DFT results

r²SCAN+rVV10 shifted to the HSE06 gap run on Bi₄GeSe₇ in P-3m1 finished: ordinary refractive index at 589 nm = 6.23, n (E ∥ c, λ = 589 nm) = 5.14
r²SCAN+U shifted to the HSE06 gap run on Li₂VO₂F₂ in Cm finished: refractive index (589 nm, nearly ⊥ ab plane) = 1.82, refractive index at 589 nm for light polarized at 9° to a = 1.99, refractive index along the b axis at 589 nm = 1.99